Crystal & Symmetry & Case & Theory & Remark & Result \\
\hline
Cu2 Ge1 Hg1 Se1 Te3 (10-1) & Cm & - & r²SCAN+rVV10 & - & surface formation energy 0.50 J m⁻² \\
Ga2 Mg1 S2 Te2 & R-3m & - & HSE06+D3 & - & enthalpy of formation -0.86 eV atom⁻¹ \\
Cd1 La2 Pd3 (114) & Pnma & - & r2SCAN & - & surface formation energy 0.95 J m⁻² \\
Ag1 Sc2 Se1 & P6_3/mmc & - & r2SCAN & - & enthalpy of formation -0.92 eV atom⁻¹ \\
Zr2BS MAX phase & - & - & r²SCAN+rVV10 & - & shear modulus of elasticity 110 GPa; Young modulus 265 GPa \\
K4Au7Ge2 & R-3m & (0001) surface & RPBE & relaxed again to a volume 10% larger than its try's & ΔE_H (RPBE) -0.04 eV \\
Zn2TeSe & P-4m2 & (112) surface & r²SCAN+rVV10 & - & valence band maximum below the vacuum level 5.61 eV \\
Y7Sn3C2 & I4/mmm & (100) surface & r2SCAN & - & H adsorption energy (r2SCAN) -1.153 eV \\